Calculated properties

Ni3Ta (space group P63/mmc) / r2SCAN+rVV10 / E_form: -0.33 eV per atom